Simulation summary

- AuLa5Rh2 [Fmmm]: r²SCAN density of states within about 0.4 eV of the Fermi level 1.032 states/eV per atom
- Mn11Si5 [Pm-3m]: AM05 (remark: doubtful) density of states within about 0.4 eV of the Fermi level 1.024 states/eV per atom, spin polarisation near the Fermi level 53.79 %, largest spin moment on one atom 2.218 μB
- IrRuScTa [F-43m], Zr at the Ta position, 1 in 8: r²SCAN density of states within about 0.4 eV of the Fermi level 0.774 states/eV per atom
- Cu3In2 [P-3m1], neutral In vacancy defect, 45-atom cell: r²SCAN (remark: doubtful) density of states within about 0.4 eV of the Fermi level 0.243 states/eV per atom
- CaHf2Sb4Sr [P2/m]: PBEsol density of states within about 0.4 eV of the Fermi level 0.259 states/eV per atom, energy of mixing from CaHfSb2 and SrHfSb2 in the R-3m structure 5.617 meV/atom
- FePt3Ni2 [P-1]: r²SCAN density of states within about 0.4 eV of the Fermi level 0.765 states/eV per atom, spin polarisation near the Fermi level -56.09 %, largest spin moment on one atom 3.388 μB
- B2Nb3 [P4/mbm]: SOGGA density of states within about 0.4 eV of the Fermi level 0.304 states/eV per atom
- As2Ga3InN2 [Pm]: HSEsol density of states within about 0.4 eV of the Fermi level 0.067 states/eV per atom